orthorhombic Sr-Au compound Sr3Au11 [Immm, orthorhombic] was studied in r2SCAN+rVV10, where its shear modulus equals 22 GPa and its tensile modulus equals 62 GPa.